Computed values

With DFT (LDA), we obtain for wurtzite Al0.67Sc0.33N co-doped with Hf on 2.08% of cation sites and C on 2.08% of anion sites (stress-free, one quasi-random Al31Sc16HfCN47 cell) a static dielectric constant perpendicular to c at fixed strain of 10.04 and an ε∥(0) for E ∥ c at fixed strain of 14.92. With DFT (LDA), we obtain for wurtzite Al0.83Sc0.17N with 8.33% Lu on the cation sublattice (stress-free, one quasi-random Al36Sc8Lu4N48 cell) a static dielectric constant perpendicular to c at fixed strain of 9.36 and an ε∥(0) for E ∥ c at fixed strain of 12.40. With r2SCAN+rVV10, we obtain for B4 ZnO with 4.17 uncompensated O vacancies per 100 O sites (stress-free, Zn48O46 cell) (remark: not checked against measurements) a static dielectric constant perpendicular to c at fixed strain of 9.21 and an ε∥(0) for E ∥ c at fixed strain of 9.92. Calculations on wurtzite ZnO with 25% Be on the cation sublattice ((0001) film at +1% biaxial strain, one quasi-random Zn36Be12O48 cell) with DFT-r2SCAN (remark: not checked against measurements) yield a static dielectric constant perpendicular to c at fixed strain of 9.00 and an ε∥(0) for E ∥ c at fixed strain of 10.04. Calculations on wurtzite AlN co-doped with Mg (8.33% of cation sites) and Ti (8.33% of cation sites) ((0001) film at 0% biaxial strain, one quasi-random Al40Mg4Ti4N48 cell) with DFT (LDA) (remark: not checked against measurements) yield a static dielectric constant perpendicular to c at fixed strain of 8.93 and an ε∥(0) for E ∥ c at fixed strain of 11.51. Calculations on wurtzite GaN with Be on 25% of the cation sites and Si on 25% of the cation sites (stress-free, one quasi-random Ga24Be12Si12N48 cell) with DFT-PBEsol (remark: not checked against measurements) yield a static dielectric constant perpendicular to c at fixed strain of 10.36 and an ε∥(0) for E ∥ c at fixed strain of 11.24. With DFT-HSE06, we obtain for wurtzite GaN co-doped with Ca (12.5% of cation sites) and Zr (12.5% of cation sites) (stress-free, one quasi-random Ga36Ca6Zr6N48 cell) (remark: not checked against measurements) a static dielectric constant perpendicular to c at fixed strain of 10.73 and an ε∥(0) for E ∥ c at fixed strain of 12.96. Calculations on wurtzite GaN co-doped with Zn (8.33% of cation sites) and Nb (4.17% of cation sites) (stress-free, one quasi-random Ga42Zn4Nb2N48 cell) with DFT-r2SCAN (remark: not checked against measurements) yield a static dielectric constant perpendicular to c at fixed strain of 10.32 and an ε∥(0) for E ∥ c at fixed strain of 11.54. With DFT-HSE06, we obtain for wurtzite Al0.75Sc0.25N with Gd on 4.17% of the cation sites (stress-free, one quasi-random Al34Sc12Gd2N48 cell) a static dielectric constant perpendicular to c at fixed strain of 9.28 and an ε∥(0) for E ∥ c at fixed strain of 12.39. Calculations on wurtzite Al0.83Sc0.17N with 16.7% In on the cation sublattice (stress-free, one quasi-random Al32Sc8In8N48 cell) with DFT-HSE06 yield a static dielectric constant perpendicular to c at fixed strain of 9.07 and an ε∥(0) for E ∥ c at fixed strain of 11.09. With DFT-HSE06, we obtain for wurtzite GaN with Ca on 16.7% of the cation sites and Si on 16.7% of the cation sites (stress-free, one quasi-random Ga32Ca8Si8N48 cell) (remark: not checked against measurements) a static dielectric constant perpendicular to c at fixed strain of 10.40 and an ε∥(0) for E ∥ c at fixed strain of 12.05. With DFT-PBEsol, we obtain for wurtzite GaN co-doped with Be (4.17% of cation sites) and Sn (4.17% of cation sites) (stress-free, one quasi-random Ga44Be2Sn2N48 cell) (remark: not checked against measurements) a static dielectric constant perpendicular to c at fixed strain of 10.37 and an ε∥(0) for E ∥ c at fixed strain of 11.49.